Calculated properties

Q: What does PBEsol give for a neutral Au-on-Ag antisite (site 6 of 7) in AuAg14Zn in Amm2 (32-atom cell, from the pure elements)?
A: The defect formation enthalpy ΔHf is -0.2 eV.

Q: What does HSE06 give for IrRhZnSi in F4̄3m (remark: doubtful: it includes the strain energy of another functional's geometry)?
A: The formation energy per atom is -0.7 eV atom⁻¹.

Task: estimate the LDA result for CuTiGe in Pnma.
Answer: DOS near EF (about ±0.4 eV) 0.639 states/eV per atom

Q: What does LDA give for La₄AgAl(110) in P4/mmm (10.9 Å film)?
A: The workfunction is 3.3 eV.

Task: estimate the r2SCAN+D3(BJ) result for Cu2BiF8 in C2/m.
Answer: DOS near EF (about ±0.4 eV) 0.183 states/eV per atom, spin polarisation in the vicinity of the Fermi level -38.99 % and maximum spin magnetic moment on a single atom 0.937 Bohr magnetons

Task: estimate the PBEsol result for Mn substituting for Mo in β-MoGe₂ in I4/mmm (1 in 9).
Answer: DOS near EF (about ±0.4 eV) 0.295 states/eV per atom, spin polarisation in the vicinity of the Fermi level 4.21 %, total spin magnetic moment of the cell 0.245 Bohr magnetons and maximum spin magnetic moment on a single atom 0.321 Bohr magnetons

Task: estimate the HSE06 result for Bi substituting for Sn (site 2 of 2) in MgHgSn₂P₄ in I4̄ (1 in 8).
Answer: theoretical width of the largest electronic gap close to EF 0.540 eV and theoretical HOMO-LUMO gap 0.000 eV

Task: estimate the SevenNet-0 (machine-learned potential) result for AgSbH₄F₂ in I4/mmm.
Answer: Hill shear modulus 12.28 GPa, VRH-averaged elastic modulus E 30.88 GPa, frequency of the highest optical mode at Γ in the computed cell 2027 cm⁻¹ and Poisson's ratio νH in the Hill approximation 0.258